Simulation summary

With HSE06, we obtain for CaScCuS₂Te (space group Cmcm) a calculated largest gap near EF of 0.848 eV and a calculated energy of the lowest unoccupied state relative to the highest occupied state of 0.848 eV.

With mBEEF, we obtain for a vanadium dopant on a niobium site in 1T-NbS₂ (1 in 9) (remark: doubtful: it includes the strain energy of another functional's geometry) a substitutional energy of -0.14 eV.

With HSEsol, we obtain for rubidium sodium mercury fluoride (RbNaHgF₆) (space group P312) (remark: doubtful: the cell's symmetry or starting geometry may have kept it from a lower structure) a density of states within about 0.2 eV of the Fermi energy of 1.177 states/eV per atom.

Calculations on the (112̄0) surface of barium ruthenium oxide (BaRu₂O₆) (space group P3̄1m) (5.3 Å film) with PBEsol yield a conduction band minimum below the vacuum level of 4.69 eV.

Calculations on the (101) surface of Co5GaAl4 (space group P4/mmm) (11.1 Å film) with PBEsol yield a mean nearest-neighbour distance of 2.406 Å, a z_max − z_min of the slab's atomic positions of 10.45 Å and a shortest interatomic distance d_min of 2.338 Å.

Calculations on the (112̄0) surface of Mg-La-Pt-Al compound MgLaPt₄Al₂ (space group R3̄m) (4.3 Å film) with r2SCAN yield a mean nearest-neighbour distance of 2.550 Å, a z_max − z_min of the slab's atomic positions of 2.722 Å and a shortest interatomic distance d_min of 2.464 Å.

With TPSS, we obtain for the (0 1 0) surface of SrCO₃ (space group P2₁/m) (10.1 Å film) a conduction band minimum below the vacuum level of 1.65 eV.

Calculations on magnesium copper selenide (MgCu₂Se₂) (space group R3̄m) with MACE-MPA-0 (machine-learned potential) yield an average volume per atom of 18.4 Å³/atom.

With PET-OMAD-S (machine-learned potential), we obtain for thallium copper hafnium selenide (Tl₂Cu₂HfSe₄) (space group C2/m) a VRH shear modulus G of 21.07 GPa, an aggregate Young's modulus Y (VRH) of 54.58 GPa, a νH of 0.295, a vL (polycrystal) of 2.912 km/s, a transverse acoustic velocity vT in polycrystalline form of 1.570 km/s and a ΘD (elastic) of 185.5 K.

Calculations on Pt₃TeSSe₄ (space group P3m1) with OFR2 yield a density of states within about 0.4 eV of the Fermi energy of 0.253 states/eV per atom.

Calculations on Li2BaCaP2 (space group C2/m) with r2SCAN yield a VRH shear modulus G of 34.59 GPa, an aggregate Young's modulus Y (VRH) of 83.42 GPa, a νH of 0.206, a vL (polycrystal) of 5.443 km/s, a transverse acoustic velocity vT in polycrystalline form of 3.313 km/s and a ΘD (elastic) of 387.5 K.

With WC, we obtain for the (110) surface of SrCaSn (space group F-43m) (13.6 Å film) (remark: doubtful: it includes the strain energy of another functional's geometry) a surface energy per unit area of 0.60 J/m².

Calculations on Sb substituting for Pd (4-fold site) in Pd2Si (space group P31m) (1 in 18) with r²SCAN+SOC yield a density of states within about 0.4 eV of the Fermi energy of 0.270 states/eV per atom.

With PET-OMat-S (machine-learned potential), we obtain for the Ti-Co-Ag-Al compound TiCoAgAl (space group P4mm) a bulk modulus B0 of 123 GPa.

With r2SCAN, we obtain for the (0 0 1) surface of Cu-In compound Cu₂In (space group Cmcm) (6.4 Å film) a mean nearest-neighbour distance of 2.583 Å, a z_max − z_min of the slab's atomic positions of 4.917 Å and a shortest interatomic distance d_min of 2.497 Å.

Calculations on the In_Pb defect in sodium gold lead selenide (NaAuPbSe₂) (space group P1̄) (1 in 6) with r2SCAN yield a length of lattice vector a of 4.872 Å, a cell length b of 7.311 Å, a c of 7.824 Å, an average bond length at the dopant site (6 nearest neighbors) of 3.091 Å and a ΔV_atom/V_atom of -1.061 %.